[GGA-PBE] tetragonal FeNi4 (I4/m), neutral missing Fe atom, iron-rich, 30 atoms/cell: defect formation energy = 1.8 eV
[GGA-PBEsol] rhombohedral ScAl3O6 (R3): elastic constant C44 = 117.1 GPa, highest zone-centre vibration of the computed cell = 709.6 cm⁻¹, Poisson's ratio (Hill average) = 0.268, longitudinal speed of sound in a polycrystal = 9.749 km/s, transverse speed of sound in a polycrystal = 5.486 km/s, elastic Debye temperature = 865.9 K
[PBE+D3(BJ)] triclinic TaMoSe2Te2 (P1): lattice constant a = 3.455 Å, lattice constant b = 5.993 Å, lattice constant c = 13.49 Å
[DFT-LDA] cubic BiCl3 (Pm-3m): computed band gap = 1.0 eV